Computed values

- tetragonal BiOBr (#129), (0 0 1) facet: DD-RSH-CAM, with the vacuum from r²SCAN+rVV10 ionisation energy by DD-RSH-CAM 7.79 eV, electron affinity by DD-RSH-CAM 4.43 eV; vs experimental value: BiOBr (P4/nmm): ionisation energy 5.94 eV (as-prepared powder, UPS)